At the PBEsol, with the gap widened to HSE06's level, K1 Li1 Se1 (P4/nmm) (carriers: electrons) shows an electronic part of the relative permittivity after widening the bandgap to that of HSE06 of 3.7 and a static relative permittivity ε_r with the bandgap opened to match HSE06 of 8.0.
At the PBEsol, with the gap widened to HSE06's level, Cs1 O2 Sc1 (P63/mmc) (carriers: electrons) shows an electronic part of the relative permittivity after widening the bandgap to that of HSE06 of 4.1 and a static relative permittivity ε_r with the bandgap opened to match HSE06 of 29.9.
At the PBEsol, with the gap widened to HSE06's level, tetragonal BaCN2 (carriers: electrons) shows an electronic part of the relative permittivity after widening the bandgap to that of HSE06 of 3.6 and a static relative permittivity ε_r with the bandgap opened to match HSE06 of 14.0.
According to PBEsol, with the gap widened to HSE06's, Rb1 Se2 Sm1 (R-3m) (carriers: both) (remark: 4f levels left out) has an electronic part of the relative permittivity after widening the bandgap to that of HSE06 of 5.0 and a static relative permittivity ε_r with the bandgap opened to match HSE06 of 14.7.
At the PBEsol, with the gap widened to HSE06's level, Be1 Te1 (P63mc) shows an electronic part of the relative permittivity after widening the bandgap to that of HSE06 of 6.8 and a static relative permittivity ε_r with the bandgap opened to match HSE06 of 8.0.